DFT results

Q: What does HSE06 give for CoN (space group F-43m)?
A: The ΔE_f is 0.64 eV/atom.

Q: What does r2SCAN+D3(BJ) give for CaTiF6 (space group Fm-3m)?
A: The ΔE_f is -3.91 eV/atom.

Q: What does AM05 give for tetragonal TiNiCo5 (space group P4/mmm) (remark: doubtful: it includes the strain energy of another functional's geometry)?
A: The ΔE_f is 0.21 eV/atom.

Q: What does PET-OMat-S (machine-learned potential) give for tetragonal Ca4BiSe2I (space group I4/mmm)?
A: The ΔE_f is -1.52 eV/atom.